First-principles data

According to DFT (PBEsol), cubic ZnInGe (zinc indium germanide) [F-43m] has a density of states N(E) averaged over approximately EF ± 0.2 eV of 0.511 states/eV per atom, an avg. Fermi velocity vF of 9.330 10⁵ m/s, an orientationally averaged unscreened plasma frequency of 7.851 eV and a mean ρ0 × λ over crystal directions of 8.625 10⁻¹⁶ Ω m².

At the DFT (PBEsol) level, rhombohedral Hf4NbN5 (hafnium niobium nitride) [R-3m] shows a density of states N(E) averaged over approximately EF ± 0.2 eV of 0.320 states/eV per atom.

According to DFT (PBEsol), Ni3AgAl4 [Cmmm] (+1.5% biaxial strain in the (001) plane) has a density of states N(E) averaged over approximately EF ± 0.2 eV of 0.324 states/eV per atom and a mean in-plane stress σ∥ (positive = tensile) of 3.019 GPa.

At the GFN1-xTB (tight binding) level, monoclinic Si2CGe [Pm] (at 3 GPa) shows a density of states N(E) averaged over approximately EF ± 0.2 eV of 0.059 states/eV per atom.

According to PBE+SOC, hexagonal LuPt5 intermetallic [P6/mmm] has a density of states N(E) averaged over approximately EF ± 0.2 eV of 0.712 states/eV per atom.

At the DFT (PBE) level, hexagonal close-packed Lu (at 2 GPa) shows a density of states N(E) averaged over approximately EF ± 0.2 eV of 1.589 states/eV per atom.

At the DFT (PBE) level, cubic Zr3Al intermetallic [Pm-3n] shows a density of states N(E) averaged over approximately EF ± 0.2 eV of 1.114 states/eV per atom.

According to DFT-LDA, hexagonal SiS2 [P63/mmc] has a density of states N(E) averaged over approximately EF ± 0.2 eV of 0.170 states/eV per atom and a total energy with respect to the I-42d structure of 457.7 meV/atom.

According to DFT-LDA, Ru6GeSi [P4/mmm] has a density of states N(E) averaged over approximately EF ± 0.2 eV of 1.737 states/eV per atom and a largest on-site spin moment of 0.000 μ_B.

According to PBE+D3(BJ), Bi3Se4 [R-3m] (+1.6% uniaxial strain along [1-100], other dimensions held) has a density of states N(E) averaged over approximately EF ± 0.2 eV of 0.379 states/eV per atom and a longitudinal stress in uniaxial tension (+) or compression (−) of 0.993 GPa.

According to revTPSS, trigonal ReWS3Se [P3m1] has a density of states N(E) averaged over approximately EF ± 0.2 eV of 0.456 states/eV per atom, a DOS spin polarization near EF of 20.09 % and a largest on-site spin moment of 0.471 μ_B.

According to rSCAN, osbornite (TiN) has a density of states N(E) averaged over approximately EF ± 0.2 eV of 0.406 states/eV per atom and an avg. Fermi velocity vF of 7.341 10⁵ m/s.

According to AM05, TaSi2CGe2 [P3m1] (on the lattice of PbSi2CGe2) has a density of states N(E) averaged over approximately EF ± 0.2 eV of 0.459 states/eV per atom.

According to WC, trigonal CoSi2 (cobalt silicide) [P-3m1] (at 4 GPa) has a density of states N(E) averaged over approximately EF ± 0.2 eV of 0.517 states/eV per atom and an avg. Fermi velocity vF of 4.549 10⁵ m/s.

At the DFT (PBE) level, rhombohedral Hf5CP4 [R-3m] shows a density of states N(E) averaged over approximately EF ± 0.2 eV of 0.346 states/eV per atom.

According to DFT (PBE), hexagonal Li2AuAgSn2 intermetallic [P-6m2] (+2% biaxial strain in the (0001) plane, other dimensions held) has a density of states N(E) averaged over approximately EF ± 0.2 eV of 0.270 states/eV per atom.

At the revPBE level, tetragonal Lu2TiAlO6 (lutetium titanium aluminum oxide) [I4/m] shows a density of states N(E) averaged over approximately EF ± 0.2 eV of 0.492 states/eV per atom, a DOS spin polarization near EF of 93.06 % and a largest on-site spin moment of 0.726 μ_B.

At the r2SCAN meta-GGA level, trigonal MoSi3C4 [P3m1] (+4.5% shear strain between [11-20] and [1-100]) shows a density of states N(E) averaged over approximately EF ± 0.2 eV of 0.252 states/eV per atom, a strain energy Es of 9.705 meV/atom and a stress in shear of 6.289 GPa.

According to DFT (PBEsol), ZrN [P63/mmc] (on the lattice of TaN) has a density of states N(E) averaged over approximately EF ± 0.2 eV of 0.456 states/eV per atom, an avg. Fermi velocity vF of 5.407 10⁵ m/s, a Voigt–Reuss–Hill shear modulus of 168.7 GPa, a VRH-averaged elastic modulus E of 445.2 GPa, an elastic tensor component C11 of 624.8 GPa and an elastic tensor component C12 of 298.9 GPa. Measurements on unstrained ZrN (cubic rocksalt, Fm-3m) find a shear modulus of 157 GPa. Measurements on unstrained ZrN (fcc, Fm-3m) find a Young's modulus of 510 GPa.

According to DFT-LDA, trigonal TiMoN2 (titanium molybdenum nitride) [P-3m1] (+1.5% biaxial strain in the (0001) plane) (remark: doubtful) has a density of states N(E) averaged over approximately EF ± 0.2 eV of 0.300 states/eV per atom.

According to DFT (PBE), B2 CoHf (remark: doubtful) has a density of states N(E) averaged over approximately EF ± 0.2 eV of 0.755 states/eV per atom and a DOS spin polarization near EF of 13.00 %.

At the DFT (PBEsol) level, BaCoWSnO6 [F-43m] shows a density of states N(E) averaged over approximately EF ± 0.2 eV of 0.448 states/eV per atom, a DOS spin polarization near EF of -99.82 % and a largest on-site spin moment of 2.599 μ_B.

According to SCAN, IrNiSi4 [R-3m] has a density of states N(E) averaged over approximately EF ± 0.2 eV of 0.200 states/eV per atom.

According to PW91, hexagonal TaNbC2 (tantalum niobium carbide) [P-6m2] (-0.8% biaxial strain in the (0001) plane) has a density of states N(E) averaged over approximately EF ± 0.2 eV of 0.821 states/eV per atom, an avg. Fermi velocity vF of 3.367 10⁵ m/s, a strain energy Es of 3.191 meV/atom and a mean in-plane stress σ∥ (positive = tensile) of -5.035 GPa.

At the DFT-LDA level, cubic Sb [Fm-3m] shows a density of states N(E) averaged over approximately EF ± 0.2 eV of 0.683 states/eV per atom and an avg. Fermi velocity vF of 14.07 10⁵ m/s.

According to DFT (PBE), Fe2Co3Pt3 [P-4m2] (+4.5% shear strain between [001] and [100]) has a density of states N(E) averaged over approximately EF ± 0.2 eV of 0.827 states/eV per atom, a DOS spin polarization near EF of -46.42 % and a largest on-site spin moment of 2.941 μ_B.

According to DFT (PBE), orthorhombic Ti2NbN3 (titanium niobium nitride) [Immm] (-1% biaxial strain in the (100) plane) has a density of states N(E) averaged over approximately EF ± 0.2 eV of 0.420 states/eV per atom, a strain energy Es of 3.809 meV/atom and a mean in-plane stress σ∥ (positive = tensile) of -5.845 GPa.

According to DFT-LDA, hexagonal WSiC2 [P63mc] has a density of states N(E) averaged over approximately EF ± 0.2 eV of 0.456 states/eV per atom.

At the r2SCAN meta-GGA level, cubic PtCu3 intermetallic [Pm-3m] shows a density of states N(E) averaged over approximately EF ± 0.2 eV of 0.391 states/eV per atom.

At the DFT (PBE) level, CaRh2 [Fd-3m] (at 7.5 GPa) shows a density of states N(E) averaged over approximately EF ± 0.2 eV of 1.026 states/eV per atom.

According to DFT (PBE), B2 TiPt has a density of states N(E) averaged over approximately EF ± 0.2 eV of 1.436 states/eV per atom and an avg. Fermi velocity vF of 3.854 10⁵ m/s.

At the r2SCAN+rVV10 level, NbAg [Pm-3m] shows a density of states N(E) averaged over approximately EF ± 0.2 eV of 0.688 states/eV per atom, an avg. Fermi velocity vF of 3.568 10⁵ m/s and a total energy with respect to the Cmmm structure of 294.6 meV/atom.